Calculations on the reaction Ru(C6H6)(chd)* + O* → Ru(cyclo[CCHCHCHCHCH])(chd)* + OH* on Ru(0001) precovered with 5.0 O per nm² (1.59 nm² cell, chd: 1,3-cyclohexadiene) with r²SCAN+rVV10//rev-vdW-DF2 (remark: the same calculation in rev-vdW-DF2 missed its lab check on clean surfaces' barriers; the barrier may be too high, as the path starts above the reactants' lowest state; a lower path, on which other bonds change too, may exist; the clean surface's cell may differ in width) yield a ΔEa,app (covered − clean), with gas-phase reference states of 1.03 eV.

With RPBE//rev-vdW-DF2, we obtain for the dissociation of adsorbed HCOOH into adsorbed HCOO and H on O-precovered Mo(110) (10.7 O atoms per nm²) (simulation cell of 1.12 nm² in the surface plane) (remark: the layer has a lower arrangement that the search missed; counts from the reactant's rearranged layer; the top may be too high, as its layer is in a higher form than the reactant's) a ΔEa,app (covered − clean), with gas-phase reference states of 0.97 eV.